First-principles data

When Cd₄I₂PSb [Pc, #7] is calculated with r2SCAN+rVV10, the incompressibility is 30 GPa. We ran r2SCAN on Na2Zn2SiS5 [P21] and found that its density ρ is 2.79 g/cm3, its energy above the lowest-energy combination of other phases is 46 meV per atom and its cohesive energy (E_coh) is 3.52 eV/atom. We ran r2SCAN+U on double perovskite Ca₃O₆W (010) and found that its ionization energy is 6.02 eV. We ran r2SCAN+U on Ba2VWO6 [Fm-3m] and found that its minimum optical vibrational frequency is 122 cm^-1. When CsMgPrS₃ [Cmcm, #63] is calculated with HSE06, the ω_max(Γ) in HSE06 without LO-TO splitting is 407 cm^-1, the HSE06 IIR of the most intense line is 447 km/mol per formula unit, the ΣI_IR/V (all modes, HSE06) is 11.61 km/mol per Å³, the relative contribution of the most intense peak to the total infrared intensity at the HSE06 level is 21 % and the HSE06 frequency of the most intense IR mode is 183 cm^-1. We ran r2SCAN on Al₅Co₄Fe₄Si₃ [P-43m, #215] and found that its average volume per atom is 10.8 Å³ per atom. When Li₃NbP₄Sr₂ [P-3m1, #164] is calculated with r2SCAN, the incompressibility is 46 GPa. We ran r2SCAN+U on CsCu₂O₂Tl [P-4m2, #115] and found that its average volume per atom is 22.3 Å³ per atom. We ran strained cells' stresses (r2SCAN) on La3Cu3Sb4 [I-43d] (temperature: 300, bands: hse06, carriers: electrons, doping: 19) and found that its P-wave modulus (AMSET input) is 145 GPa. When S₃SbSc (110) [Pnma, #62] is calculated with r2SCAN, the γ_surf is 0.53 J/m². When O₃ScY [Ibca, #73] is calculated with HSE06, the calculated minimum direct band gap is 5.64 eV and the calculated Eg^SOC is 5.61 eV. As measured, O3ScY (phase not stated) has a band gap of 5.8 eV (film, co-sputtered on Ge). When N₂SrTi [P4/nmm, #129] is calculated with Meep, on r2SCAN with the gap of HSE06, the zone efficiency of a planar lens at 532 nm is 24 %.